DFT-r2SCAN predicts that ScW2Mo in P4/nmm, No. 129 (substrate: TiN(001)) has an ε_misfit on TiN(001) (best simple lattice match) of 6.0 %, a misfit strain for the best symmetry-preserving match to TiN(001) of 6.0 %, an ε_misfit for the best simple lattice match to TiN(001) without symmetry breaking of 6.0 % and a minimum matching area on TiN(001) within 2% lattice mismatch of 81 Å².